Calculations on one Ne atom in densified form of amorphous SiO2 with r2SCAN on r2SCAN+rVV10 geometries (remark: not checked against measurements; the glass is a bond-switching model) yield an energy barrier for permeation from the gas phase to the highest saddle point on the most favourable path through the glass, median across 5 simulation cells of 0.95 eV and a median diffusion barrier over 5 cells (highest point on the lowest-barrier path through the glass, relative to the lowest-energy site) of 1.00 eV.